Simulation summary

Compound & Case & Functional & Remark & Result \\
\hline
the aqueous oxidation of the Ge-Ge bond of Ge(GeH3)F2-GeH3 (a cluster model of germanium) by peracetic acid & 3 further explicit waters, etchant at 1 mol/L, an alternative to the lowest path found, one-step oxidation & PBE0-D3(BJ)/SMD//B3LYP-D4 & this method missed its lab check; ωB97M-V's barriers for Ge and SiGe are far above those from measured etch rates & Gibbs energy barrier at 25 °C (largest rise from the reactants or any minimum reached first) 97.0 kJ/mol \\
gas-phase reaction Hf(OEt)4 → Hf(OH)(OEt)3 + C2H4 & - & ωB97M(2)//PBE0-D3(BJ) & not checked against measurements & reaction enthalpy at 298 K 64.3 kJ/mol \\